DFT results

Calculations on LaRuGeSi2 in I4mm with DFT-r2SCAN yield a density of 6.55 g/cm3, an energy above the lowest-energy combination of other phases of 43 meV atom⁻¹, an energy of cohesion of 5.40 eV/atom and a total density of states (TDOS) at E_F of 0.38 per eV per atom.
Calculations on KI2O5F in Cm with r²SCAN+rVV10 yield a hydrostatic charge constant (d_h) of 37.0 pC/N, a maximum shear piezoelectric coefficient of 91.1 pC/N and a largest squared coupling factor of the thickness-shear mode of 39.9 %.
With r²SCAN+D4, we obtain for (PCl4)(SeCl5) in P4/nmm a density of 2.43 g/cm3 and an energy above the lowest-energy combination of other phases of 18 meV atom⁻¹.
With DD-r²SCANH with spin-orbit coupling, we obtain for CaSi2H4I2 in C2/m a calculated E_g of 4.22 eV.
Calculations on RbAgTe in P4/nmm with r²SCAN+rVV10 yield a density of 5.54 g/cm3, an energy above the lowest-energy combination of other phases of 30 meV atom⁻¹ and an energy of cohesion of 2.88 eV/atom.
Calculations on SrAuSi3 in I4mm with r²SCAN, from the optical spectrum yield a free-carrier plasma energy of 5.13 eV.
Calculations on Sc2GaF9 in P-3m1 with DFT-r2SCAN yield a high-frequency dielectric constant of 2.10, a lowest optical phonon frequency of 60 cm^-1, a maximum zone-center phonon frequency with LO-TO splitting of 686 cm^-1, a largest principal refractive index of 1.45 and a largest principal component of the Born dynamical charge on scandium of 3.82 e.
Calculations on Ta6NbAl in I2_12_12_1 with DFT-r2SCAN yield an average volume per atom of 17.8 Å^3/atom.